DFT results

r²SCAN+U predicts that YNiMn2O6 (Immm) has a heat of formation of -2.26 eV/atom. PBEsol predicts that Mg3Au (Pm-3m) has a mass per unit volume of 5.97 g/cm^3 and a DOS at EF of 0.34 per eV per atom. PBE gives TaSiAs (P4/nmm) a mass per unit volume of 9.64 g/cm^3, a signed distance to the hull of all other phases (positive above) of -35 meV per atom, an atomisation energy per atom of 5.73 eV/atom and a DOS at EF of 0.26 per eV per atom. PBE predicts that CaY2SnO6 (P1) has a net magnetic moment μ of 0.00 μ_B/atom. HSE06 gives PdSeCl (P-1) a calculated VBM–CBM gap of 1.09 eV. r2SCAN gives AcAsTe (Pnma) a mass per unit volume of 7.53 g/cm^3, a signed distance to the hull of all other phases (positive above) of -17 meV per atom and an atomisation energy per atom of 4.38 eV/atom. r²SCAN+U predicts that Fe3CrO6 (Cmc21) has a maximum local moment m_max of 3.86 μB, a magnetization of 0.22 T and an energy advantage of parallel spin alignment over the best alternative arrangement of -166 meV per magnetic atom. PBE gives SrCa5Sn3 (P3m1) a calculated Eg (direct) of 0.55 eV. RPBE against the same mixture predicts that Ba2Pt3O8 (C2/m) (compare: mixture) has an energy above the competing-phase mixture (RPBE) of 4 meV per atom. r2SCAN predicts that CsRbSr2F6 (Fm-3m) has an atomic volume of 21.4 Å³ per atom. r²SCAN+rVV10 predicts that ZrTiI4 (Pmn21) has an atomic volume of 31.5 Å³ per atom. r2SCAN predicts that LuCu4In (F-43m) has a heat of formation of -0.31 eV/atom.